DFT results

Co2CuAl2 (R3m) | LAK | calculated band gap: 0.0 eV
cubic perovskite cesium calcium bromide | GW (G0W0@LDA) | calculated band gap: 6.4 eV
B1 lead telluride | HSE | calculated band gap: 1.2 eV [expt.: band gap = 0.32 eV (298 K)]
LiPtF$_{6}$ (R-3, rhombohedral) | vdW-DF-cx | calculated band gap: 0.0 eV
HfWO$_{5}$ (Pmn2$_{1}$, orthorhombic), -1.5% uniaxial strain along [100] | HSE06@PBE | calculated band gap: 2.5 eV
CoAuTe$_{4}$ (P2$_{1}$/c, monoclinic), on the lattice of CoCuTe4 | GGA-PBE | calculated band gap: 0.0 eV
hafnium oxide (HfO$_{2}$) (P4$_{2}$/nmc, tetragonal) | r²SCAN | calculated band gap: 5.3 eV [expt.: HfO2 (phase not stated): band gap = 5.5 eV (bulk)]
tetragonal barium titanate, +0.5% uniaxial strain along [001] | GLLB-SC | calculated band gap: 3.8 eV [expt.: BaTiO3 (P4mm): band gap = 3.3 eV (n-type)]
Ge$_{2}$Sc$_{2}$Te$_{5}$ (P-3m1, trigonal), +0.75% uniaxial strain along [0001] | LDA | calculated band gap: 0.4 eV
cadmium metastannate (CdSnO$_{3}$) (C2/m, monoclinic), +2.4% biaxial strain in the (100) plane | HSE06@PBE | calculated band gap: 2.2 eV [expt.: unstrained CdSnO3 (perovskite): band gap = 3.0 eV]
ordered Hf$_{0.5}$Zr$_{0.5}$O$_{2}$ (P-4m2, tetragonal) | HSE | calculated band gap: 6.0 eV
CsAgO (I4/mmm, tetragonal), +1.5% uniaxial strain along [100], other dimensions held | GGA-PBEsol | calculated band gap: 1.4 eV
CsAsI$_{4}$ (Cmmm, orthorhombic), on the lattice of CsScI4 | TPSS | calculated band gap: 1.1 eV
SnGeRhVTe$_{6}$, freestanding sheet, +4.8% biaxial strain in its plane | GGA-PBE | calculated band gap: 0.2 eV
InGa$_{5}$N$_{6}$ (Cm, monoclinic), +3% uniaxial strain along [001] | GLLB-SC | calculated band gap: 1.9 eV
AuGaO2 (P4/mmm), on the lattice of AuInO2 | LDA | calculated band gap: 0.0 eV